Calculated properties

Within PET-OMAD-S (machine-learned potential), Mg3PbZn2S6 (P1, No. 1) is found to have a shear modulus (Hill average) of 17.10 GPa, a Young's modulus (Hill average) of 44.54 GPa, a Poisson's ratio (Hill average) of 0.303, a longitudinal speed of sound in a polycrystal of 3.985 km/s, a transverse speed of sound in a polycrystal of 2.120 km/s and an elastic Debye temperature of 251.9 K.
Within r2SCAN, MgHgPb2As4 (I-4) is found to have a shear modulus (Hill average) of 20.32 GPa, a Young's modulus (Hill average) of 53.43 GPa, an elastic constant C11 of 64.09 GPa, an elastic constant C12 of 40.50 GPa, an elastic constant C13 of 39.41 GPa and an elastic constant C33 of 65.88 GPa.
Within SevenNet-l3i5 (machine-learned potential), LaIrAl (P-62m, No. 189) is found to have a shear modulus (Hill average) of 18.32 GPa, a Young's modulus (Hill average) of 51.88 GPa, an elastic constant C11 of 116.5 GPa, an elastic constant C12 of 84.25 GPa, an elastic constant C13 of 98.22 GPa and an elastic constant C33 of 154.3 GPa.
CsCrP2S7 (C2, No. 5) was studied in PBEsol, where its shear modulus (Hill average) equals 7.03 GPa, its Young's modulus (Hill average) equals 18.30 GPa, its largest spin moment on one atom equals 2.654 μB, its Poisson's ratio (Hill average) equals 0.301, its longitudinal speed of sound in a polycrystal equals 2.952 km/s and its transverse speed of sound in a polycrystal equals 1.575 km/s.
Within PBEsol, Ba2BiBr (R-3m, No. 166) is found to have a shear modulus (Hill average) of 12.39 GPa, a Young's modulus (Hill average) of 31.25 GPa, an elastic constant C11 of 43.83 GPa, an elastic constant C12 of 15.63 GPa and an elastic constant C13 of 16.45 GPa.
Within PET-OMat-S (machine-learned potential), ordered Ge1.5Si1.5N4 (R3, No. 146) is found to have a shear modulus (Hill average) of 122.1 GPa, a Young's modulus (Hill average) of 308.6 GPa, an elastic constant C11 of 406.2 GPa, an elastic constant C12 of 133.3 GPa, an elastic constant C13 of 108.8 GPa and an elastic constant C33 of 440.7 GPa.
Within MACE-MPA-0 (machine-learned potential), Cd3Hg3Se2Te4 (Cm, No. 8) is found to have a shear modulus (Hill average) of 12.72 GPa, a Young's modulus (Hill average) of 33.98 GPa, a Poisson's ratio (Hill average) of 0.336, a longitudinal speed of sound in a polycrystal of 2.830 km/s, a transverse speed of sound in a polycrystal of 1.407 km/s and an elastic Debye temperature of 144.2 K.
CuIn3As2Se2 (P-4m2, No. 115) was studied in PET-MAD-S 1.6 (machine-learned potential), where its shear modulus (Hill average) equals 24.33 GPa, its Young's modulus (Hill average) equals 63.89 GPa, its elastic constant C11 equals 97.04 GPa, its elastic constant C12 equals 28.13 GPa, its elastic constant C13 equals 46.84 GPa and its elastic constant C33 equals 74.27 GPa.
NiAu5 (P2/m, No. 10) was studied in MACE-MPA-0 (machine-learned potential), where its shear modulus (Hill average) equals 27.59 GPa, its Young's modulus (Hill average) equals 77.69 GPa, its Poisson's ratio (Hill average) equals 0.408, its longitudinal speed of sound in a polycrystal equals 3.223 km/s, its transverse speed of sound in a polycrystal equals 1.271 km/s and its elastic Debye temperature equals 167.1 K.
Sc2Au2Cd3 (C2/m, No. 12) was studied in PET-MAD-S 1.6 (machine-learned potential), where its shear modulus (Hill average) equals 15.22 GPa, its Young's modulus (Hill average) equals 42.76 GPa, its Poisson's ratio (Hill average) equals 0.404, its longitudinal speed of sound in a polycrystal equals 3.166 km/s, its transverse speed of sound in a polycrystal equals 1.268 km/s and its elastic Debye temperature equals 156.1 K.
Hf4BO3 (Pm-3m, No. 221) was studied in SevenNet-0 (machine-learned potential), where its shear modulus (Hill average) equals 73.81 GPa, its Young's modulus (Hill average) equals 200.3 GPa, its elastic constant C11 equals 389.5 GPa, its elastic constant C12 equals 155.5 GPa, its elastic constant C44 equals 53.75 GPa and its Poisson's ratio (Hill average) equals 0.357.
Sc2Ta2BC2 (P1, No. 1) was studied in SevenNet-0 (machine-learned potential), where its shear modulus (Hill average) equals 65.42 GPa, its Young's modulus (Hill average) equals 169.1 GPa, its Poisson's ratio (Hill average) equals 0.292, its longitudinal speed of sound in a polycrystal equals 5.233 km/s, its transverse speed of sound in a polycrystal equals 2.836 km/s and its elastic Debye temperature equals 389.1 K.
Within PET-OMat-S (machine-learned potential), ordered Cd0.4Hg0.6Te (I-4m2, No. 119) is found to have a shear modulus (Hill average) of 14.03 GPa, a Young's modulus (Hill average) of 36.88 GPa, an elastic constant C11 of 56.47 GPa, an elastic constant C12 of 15.71 GPa, an elastic constant C13 of 27.51 GPa and an elastic constant C33 of 43.68 GPa.
Within SevenNet-l3i5+D3(BJ) (machine-learned potential), ordered Mg2Sn0.5Si0.5O4 (P3m1, No. 156) is found to have a shear modulus (Hill average) of 45.71 GPa, a Young's modulus (Hill average) of 120.4 GPa, an elastic constant C11 of 154.5 GPa, an elastic constant C12 of 77.35 GPa, an elastic constant C13 of 62.77 GPa and an elastic constant C33 of 296.7 GPa.
L12 Pd3Sn (Pm-3m, No. 221) was studied in WC, where its shear modulus (Hill average) equals 63.36 GPa, its Young's modulus (Hill average) equals 169.2 GPa, its elastic constant C11 equals 232.5 GPa, its elastic constant C12 equals 140.0 GPa, its elastic constant C44 equals 78.24 GPa and its Poisson's ratio (Hill average) equals 0.335.
Within MACE-MPA-0 (machine-learned potential), CrCo5 (P4/mmm, No. 123) is found to have a shear modulus (Hill average) of 102.2 GPa, a Young's modulus (Hill average) of 263.9 GPa, an energy relative to the Cmmm structure of -0.03 meV/atom, a Poisson's ratio (Hill average) of 0.292, a longitudinal speed of sound in a polycrystal of 6.262 km/s and a transverse speed of sound in a polycrystal of 3.396 km/s.
Within PBEsol, ordered Cs2Mg0.5Cd0.5Sn (C2/m, No. 12) is found to have a shear modulus (Hill average) of 5.41 GPa, a Young's modulus (Hill average) of 14.07 GPa, a Poisson's ratio (Hill average) of 0.300, a longitudinal speed of sound in a polycrystal of 2.121 km/s and a transverse speed of sound in a polycrystal of 1.133 km/s.
TaMoCo (I4mm, No. 107) was studied in EAM (force field) (remark: doubtful: it relaxed to a cell whose proportions differ from the given one's by over 8%), where its shear modulus (Hill average) equals 62.80 GPa, its Young's modulus (Hill average) equals 167.8 GPa and its Poisson's ratio (Hill average) equals 0.336.
Cs5AuCl4 (C2/m, No. 12) was studied in PET-OMAD-S+D3(BJ) (machine-learned potential), where its shear modulus (Hill average) equals 6.46 GPa, its Young's modulus (Hill average) equals 17.06 GPa, its Poisson's ratio (Hill average) equals 0.321, its longitudinal speed of sound in a polycrystal equals 2.398 km/s, its transverse speed of sound in a polycrystal equals 1.232 km/s and its elastic Debye temperature equals 121.0 K.
Fe6CGe2 (P-62m, No. 189) was studied in MACE-MPA-0 (machine-learned potential), where its shear modulus (Hill average) equals 68.71 GPa, its Young's modulus (Hill average) equals 180.9 GPa, its elastic constant C11 equals 243.5 GPa, its elastic constant C12 equals 132.8 GPa, its elastic constant C13 equals 126.1 GPa and its elastic constant C33 equals 222.2 GPa.
Rb3TcH6 (Fm-3m) was studied in AM05, where its shear modulus (Hill average) equals 13.29 GPa, its Young's modulus (Hill average) equals 33.14 GPa, its elastic constant C11 equals 45.70 GPa, its elastic constant C12 equals 9.90 GPa, its elastic constant C44 equals 10.87 GPa and its Poisson's ratio (Hill average) equals 0.247.
YPt2B2 (Fddd, No. 70) was studied in MACE-MPA-0 (machine-learned potential) (remark: doubtful: it relaxed to a cell whose proportions differ from the given one's by over 8%), where its shear modulus (Hill average) equals 32.16 GPa, its Young's modulus (Hill average) equals 90.16 GPa, its Poisson's ratio (Hill average) equals 0.402, its longitudinal speed of sound in a polycrystal equals 4.281 km/s, its transverse speed of sound in a polycrystal equals 1.734 km/s and its elastic Debye temperature equals 234.2 K.
Within PET-OMat-S (machine-learned potential), LiBaSbICl5 (P1, No. 1) is found to have a shear modulus (Hill average) of 7.41 GPa, a Young's modulus (Hill average) of 19.83 GPa, a Poisson's ratio (Hill average) of 0.337, a longitudinal speed of sound in a polycrystal of 3.032 km/s, a transverse speed of sound in a polycrystal of 1.503 km/s and an elastic Debye temperature of 158.1 K.
Ni4In3Sn3Sb2 (R3m) was studied in MACE-MPA-0 (machine-learned potential), where its shear modulus (Hill average) equals 29.06 GPa, its Young's modulus (Hill average) equals 77.01 GPa, its elastic constant C11 equals 108.6 GPa, its elastic constant C12 equals 51.50 GPa, its elastic constant C13 equals 58.71 GPa and its elastic constant C33 equals 105.9 GPa.
Cs2AgAuS2 (P-6m2, No. 187) was studied in PBEsol, where its shear modulus (Hill average) equals 14.11 GPa, its Young's modulus (Hill average) equals 37.81 GPa, its elastic constant C11 equals 74.10 GPa, its elastic constant C12 equals 55.95 GPa, its elastic constant C13 equals 16.27 GPa and its elastic constant C33 equals 51.94 GPa.
Within SG4, ordered SnS0.25Se0.5Te0.25 (P4/mmm, No. 123) (on the lattice of Pb4SSe2Te) is found to have a shear modulus (Hill average) of 13.15 GPa, a Young's modulus (Hill average) of 35.36 GPa, an elastic constant C11 of 70.16 GPa, an elastic constant C12 of 39.74 GPa, an elastic constant C13 of 5.75 GPa and an elastic constant C33 of 98.02 GPa.
Within PET-OMat-S (machine-learned potential), TaTi3P2 (I4mm, No. 107) is found to have a shear modulus (Hill average) of 88.64 GPa, a Young's modulus (Hill average) of 226.6 GPa, an elastic constant C11 of 251.7 GPa, an elastic constant C12 of 143.1 GPa, an elastic constant C13 of 102.4 GPa and an elastic constant C33 of 333.4 GPa.
YScO4 (Cm, No. 8) was studied in SevenNet-0 (machine-learned potential), where its shear modulus (Hill average) equals 40.28 GPa, its Young's modulus (Hill average) equals 108.4 GPa, its Poisson's ratio (Hill average) equals 0.346, its longitudinal speed of sound in a polycrystal equals 6.139 km/s, its transverse speed of sound in a polycrystal equals 2.979 km/s and its elastic Debye temperature equals 434.6 K.
Within PET-MAD-S 1.6 (machine-learned potential), CaRh3Ga2 (P6/mmm) is found to have a shear modulus (Hill average) of 67.02 GPa, a Young's modulus (Hill average) of 172.3 GPa, an elastic constant C11 of 202.5 GPa, an elastic constant C12 of 69.64 GPa, an elastic constant C13 of 106.1 GPa and an elastic constant C33 of 258.3 GPa.
ScHfAl4 (F-43m, No. 216) was studied in PET-OMAD-S (machine-learned potential), where its shear modulus (Hill average) equals 74.70 GPa, its Young's modulus (Hill average) equals 178.9 GPa, its elastic constant C11 equals 207.7 GPa, its elastic constant C12 equals 43.84 GPa, its elastic constant C44 equals 70.22 GPa and its Poisson's ratio (Hill average) equals 0.197.
PtS2O8 (C2/m, No. 12) was studied in rev-vdW-DF2, where its shear modulus (Hill average) equals 10.13 GPa, its Young's modulus (Hill average) equals 26.16 GPa and its Poisson's ratio (Hill average) equals 0.291.
NbCu7 (Fm-3m, No. 225) was studied in MACE-MPA-0 (machine-learned potential), where its shear modulus (Hill average) equals 43.73 GPa, its Young's modulus (Hill average) equals 118.5 GPa, its elastic constant C11 equals 163.7 GPa, its elastic constant C12 equals 122.7 GPa, its elastic constant C44 equals 72.17 GPa and its Poisson's ratio (Hill average) equals 0.355.